r2SCAN+rVV10 run on AgAl(Te0.896S0.104)2 (I-42d, #122), statistically disordered mixed crystal finished: mixing energy = 13.7 meV/atom, interaction parameter = 0.293 eV per shared site, density = 5.28 g/cm³, volume above Vegard's law = -0.1 %
r2SCAN run on Y0.208Sc1.792O3 (Ia-3), random alloy finished: mixing energy = 12.4 meV/atom, interaction parameter = 0.332 eV per shared site, density = 4.01 g/cm³, volume above Vegard's law = 0.0 %
r2SCAN run on Cu2ZnSn0.375Ge0.625S4 (Pmn21), random alloy finished: mixing energy = 3.3 meV/atom, interaction parameter = 0.112 eV per shared site, density = 4.48 g/cm³, volume above Vegard's law = 0.0 %
r2SCAN run on Ti1.5Ta1.5Ge (I-4, #82), statistically disordered mixed crystal finished: mixing energy = -17.4 meV/atom, interaction parameter = -0.093 eV per shared site, net spin moment = 0.00 μB/atom, density = 10.19 g/cm³, volume above Vegard's law = -0.4 %
r2SCAN run on Sc1.5Ti1.5InN (Pm-3m), random alloy finished: mixing energy = 31.7 meV/atom, interaction parameter = 0.211 eV per shared site, density = 5.51 g/cm³, volume above Vegard's law = 0.0 %
r2SCAN+rVV10 run on Cd0.5Mn0.5Se (F-43m, #216), statistically disordered mixed crystal finished: mixing energy = 7.0 meV/atom, interaction parameter = 0.056 eV per shared site, net spin moment = 0.00 μB/atom, density = 5.10 g/cm³, volume above Vegard's law = 0.2 %
r2SCAN run on Zr5Ge2.25Pt0.75 (P6_3/mcm, #193), statistically disordered mixed crystal finished: mixing energy = 33.3 meV/atom, interaction parameter = 0.473 eV per shared site, density = 7.97 g/cm³, volume above Vegard's law = 0.4 %
r2SCAN run on TiZrCu (I4/mmm, #139), statistically disordered mixed crystal finished: mixing energy = 35.1 meV/atom, interaction parameter = 0.211 eV per shared site, density = 6.49 g/cm³, volume above Vegard's law = 0.6 %
r2SCAN run on Sr0.75Y0.25PtSn (Pnma, #62), statistically disordered mixed crystal finished: mixing energy = 14.9 meV/atom, interaction parameter = 0.238 eV per shared site, density = 9.36 g/cm³, volume above Vegard's law = 0.0 %
r2SCAN run on MnAl0.75Mg0.25Ge (P4/nmm, #129), statistically disordered mixed crystal finished: mixing energy = 37.2 meV/atom, interaction parameter = 0.595 eV per shared site, net spin moment = 0.75 μB/atom, density = 5.66 g/cm³, volume above Vegard's law = -2.8 %
r2SCAN+rVV10 run on As0.467Sb1.533Te3 (R-3m), random alloy finished: mixing energy = 6.3 meV/atom, interaction parameter = 0.089 eV per shared site, density = 6.28 g/cm³, volume above Vegard's law = 0.6 %
r2SCAN run on Fe2.5V2.5SiB2 (I4/mcm, #140), statistically disordered mixed crystal finished: mixing energy = 48.5 meV/atom, interaction parameter = 0.310 eV per shared site, net spin moment = 0.73 μB/atom, density = 6.25 g/cm³, volume above Vegard's law = 0.5 %